First-principles data

EAM (force field) predicts that triclinic Co2 Cu6 Ni5 Pt3 (P1) has a bulk modulus of 169 GPa.